Computed values

an isolated slab with 7 metal-atom layers built from bulk ferroelectric Pca21 ZrO2 in the (101) orientation (polar axis [001], no adsorbates) was studied in r²SCAN+rVV10 (remark: not checked against measurements; includes the effect of the field from its faces' net charge; it may have no barrier to the lower form; only metastable), where its surface excess stress per side of the slab, parallel to the 5.06 Å cell axis (negative if compressive) equals -2.71 N/m, its half the slab's total excess 2D stress perpendicular to the 5.06 Å lattice vector (tensile positive) equals 2.13 N/m and its excess shear stress per face along the 5.06 Å cell edge (absolute value) equals 0.20 N/m.